Calculated properties

With BEEF-vdW, we obtain for FeCo4Ni8 (C2/m) a magnetic moment of 1.09 Bohr magnetons per atom.
Calculations on SrCu<sub>6</sub>As<sub>2</sub> (P4/mmm) with PET-OMAD-S (machine-learned potential) (remark: without LO-TO splitting) yield a highest optical phonon frequency at Γ of 249 cm^-1.
With HSE06, we obtain for Fe4IrCoSi2 (P-4m2) a magnetic moment of 1.50 Bohr magnetons per atom.
Calculations on La<sub>3</sub>Y<sub>2</sub>LuO<sub>9</sub> (P3m1) (-2.25% isotropic strain within the (10-10) plane) with r2SCAN yield a conduction-band effective mass of 2.00 m_e.